First-principles data

| compound | functional | remark | E_c − E_F at the interface [eV] | E_F − E_v at the interface [eV] | measured |
|---|---|---|---|---|---|
| P-6m2 WN(10-10) on Fm-3m MgO(100) | r²SCAN+rVV10 with HSE06 band edges | this method failed a lab check: a barrier's change between two metals on one substrate | 3.11 | 3.58 | - |
| C2/m NbAs2(001) on P-3m1 CaO2H2(0001), fit 2 | r²SCAN+rVV10 with HSE06 band edges | this method failed a lab check: a barrier's change between two metals on one substrate | 1.32 | 4.83 | - |
| Fm-3m VH₂ (110) deposited on I-4 ZnAl₂Te₄ (001) | r²SCAN+rVV10 with HSE06 band edges | this method failed a lab check: a barrier's change between two metals on one substrate | 1.09 | 1.10 | - |
| Fm-3m Pt(100) on I-4 ZnGa2Te4(100) | r²SCAN+rVV10 with HSE06 band edges | this method failed a lab check: a barrier's change between two metals on one substrate | 1.32 | 0.222 | - |
| Cmcm ZrSi2(010) on Fm-3m SrO(100) | r²SCAN+rVV10 with HSE06 band edges | this method failed a lab check: a barrier's change between two metals on one substrate | 0.630 | 4.14 | - |
| Pnma PdSi (111) deposited on Fm-3m CaO (100), lattice match 2 | r²SCAN+rVV10 with HSE06 band edges | this method failed a lab check: a barrier's change between two metals on one substrate | 1.76 | 3.55 | - |
| Pm-3m TbHg (100) deposited on Fm-3m NaCl (100) | r²SCAN+rVV10 with HSE06 band edges | this method failed a lab check: a barrier's change between two metals on one substrate; 4f levels left out | 0.861 | 5.82 | - |
| Hf deposited on InAlP₂ (001) | r²SCAN with HSE06 band edges | this method failed a lab check: a barrier's change between two contacts on one III–V crystal; this method failed a lab check: a barrier's change between two nitrides or other such compounds on Si or Ge | 1.03 | 1.20 | - |
| single-layer HfSe₂/PtTe₂ | r²SCAN+rVV10 with HSE06 band edges | this method failed a lab check: a barrier's change between two contacts, against spectra | 0.227 | 0.909 | - |
| monolayer PtTe2 on PdTe2 | r²SCAN+rVV10 with HSE06 band edges | this method failed a lab check: a barrier's change between two contacts, against spectra | 0.661 | -0.00948 | - |
| Fm-3m Au (110) deposited on Cmcm Sr₂Ta₂O₇ (010) | r²SCAN+rVV10 with HSE06 band edges | this method failed a lab check: a barrier's change between two metals on one substrate | 1.26 | 3.09 | - |
| Sr deposited on BeTe (001) | r²SCAN with HSE06 band edges | this method failed a lab check: a barrier's change between two contacts on one III–V crystal; this method failed a lab check: a barrier's change between two nitrides or other such compounds on Si or Ge | 0.951 | 1.46 | - |
| C2/c Pd₅B₂ (100) deposited on F-43m BAs (110) | r²SCAN+rVV10 with HSE06 band edges | this method failed a lab check: a barrier's change between two metals on one substrate | 1.43 | 0.329 | - |
| P-6m2 MoP (10-10) deposited on Ia-3 In₂O₃ (100) | r²SCAN+rVV10 with HSE06 band edges | this method failed a lab check: a barrier's change between two metals on one substrate | -0.0673 | 2.67 | - |
| Pm-3m HoHg (111) deposited on P6₃mc AlN (10-10), lattice match 2 | r²SCAN+rVV10 with HSE06 band edges | this method failed a lab check: a barrier's change between two metals on one substrate; 4f levels left out | 2.48 | 3.16 | - |
| Fm-3m DyH₂ (111) deposited on P2₁/c La₂SiO₅ (10-1) | r²SCAN+rVV10 with HSE06 band edges | this method failed a lab check: a barrier's change between two metals on one substrate; 4f levels left out | 1.34 | 4.90 | - |
| Ru₂Si deposited on ZnS (110) | r²SCAN with HSE06 band edges | this method failed a lab check: a barrier's change between two contacts on one III–V crystal; this method failed a lab check: a barrier's change between two nitrides or other such compounds on Si or Ge | 1.47 | 1.89 | - |
| P63/mmc Ho(0001) on Fm-3m SrS(100) | r²SCAN+rVV10 with HSE06 band edges | this method failed a lab check: a barrier's change between two metals on one substrate; 4f levels left out | 0.373 | 3.04 | - |
| single-layer SnO/Tl (0001) | r²SCAN+rVV10 with HSE06 band edges | this method failed a lab check: a barrier's change between two contacts, against spectra | 1.41 | 2.57 | - |
| Pnma ZrPtGe(100) on Fm-3m CaO(100) | r²SCAN+rVV10 with HSE06 band edges | this method failed a lab check: a barrier's change between two metals on one substrate | 0.723 | 4.59 | - |
| Ccce AuSn4(110) on Fm-3m NaBr(100), fit 2 | r²SCAN+rVV10 with HSE06 band edges | this method failed a lab check: a barrier's change between two metals on one substrate | 2.38 | 2.96 | - |
| Fm-3m Au (111) deposited on P-6m2 GaSe (0001) | r²SCAN+rVV10 with HSE06 band edges | this method failed a lab check: a barrier's change between two metals on one substrate | 0.761 | 1.02 | Au on GaSe: Schottky barrier for holes 0.52 eV (single crystal, p-type, Au-GaSe-Al thin-flake structure, thermionic current vs temperature) |
| Im-3m Cr (110) deposited on F-43m SiC (110) | r²SCAN+rVV10 with HSE06 band edges | this method failed a lab check: a barrier's change between two metals on one substrate | 0.375 | 1.85 | Cr on SiC: Schottky barrier for electrons 1.2 eV (300 K, n-type; average where reported values spread) |
| Fm-3m Au(111) on Fm-3m SrS(100), fit 2 | r²SCAN+rVV10 with HSE06 band edges | this method failed a lab check: a barrier's change between two metals on one substrate | 1.65 | 1.77 | - |